Computed values

1. Sn2 cluster on Ir(111), lowest flat-lying form: r²SCAN+rVV10 r_min(Sn-Sn) within the cluster 3.41 Å, nearest-neighbour distance to surface Ir 2.68 Å, cluster charge by Bader (QTAIM) partitioning 1.24 e, net spin magnetization of the cluster by Hirshfeld partitioning 0.0 μ_B, adhesion energy relative to the free cluster frozen in its supported geometry (positive = bound) 8.34 eV